Simulation summary

* otherwise adsorbate-free GaSb(110) surface, reaction H2(g) + CH3* → H* + CH4(g) (exchange with a surface group; the molecule's H atom bonds to the surface group's C atom, and the rest of the molecule stays on the surface) at a surface Ga atom, Sb-H at a neighbouring site, 1.58 nm² periodic surface cell: RPBE//r²SCAN+rVV10 (remark: not checked against measurements) binding energy before reaction (negative if bound) 0.06 eV, energy of the separated products relative to the separated reactants -0.28 eV, reaction energy from separated reactants to separated products, best site found -0.52 eV, ΔE_rxn from the separated reactants to the adsorbed products, prior to desorption -0.16 eV, energy of desorption of the gaseous product -0.12 eV
* Cd atom at the [1-100]-axis symmetric tilt grain boundary on the (11-21) plane of hcp Ti, solute swapped for a Ti atom 0.9 Å from the plane of the boundary, one per 0.74 nm² of boundary area: r2SCAN (remark: this method missed its lab check) solute segregation energy, referenced to a substitutional site in bulk Ti (negative values favour segregation) -0.04 eV
* In(OH)F(H2O)-OIn(OH)2(H2O) in an aqueous medium, pre-attack state, target bond denoted by the dash: B3LYP-D4/C-PCM r(In–O_leaving) 2.131 Å
* alpha-tungsten monoboride [I4_1/amd]: RPBE + Boltzmann transport (remark: the same calculation in r2SCAN missed its lab check) electron-phonon resistivity at 295 K along [100] 15.4 μΩ·cm, ρph along the c axis at 295 K 21.1 μΩ·cm, ρph,avg at 295 K (average over directions) 16.9 μΩ·cm